Simulation summary

Sn2Cu (space group Fm-3m, no. 225)
functional: r2SCAN
mean atomic volume: 22.1 Å3/atom